Calculated properties

We ran SevenNet-l3i5 (machine-learned potential) on Ti<sub>2</sub>Co<sub>4</sub>Al<sub>3</sub> (P-3m1) and found that its lowest zone-center optical phonon frequency (negative if imaginary) is 87.44 cm-1. We ran r²SCAN on Cu<sub>2</sub>HgSiS<sub>4</sub> (I-42m) and found that its hole effective mass (harmonic mean over directions) is 0.464 m_e. We ran SevenNet-0 (machine-learned potential) on Au3Pd (I4/mmm) and found that its bulk elastic modulus is 143 GPa. When C₁₂H₈AgN₅O₃ (C2, #5) is calculated with HSE06+D3(BJ) (remark: doubtful: it includes the strain energy of another functional's geometry), the formation energy is 0.0 eV per atom.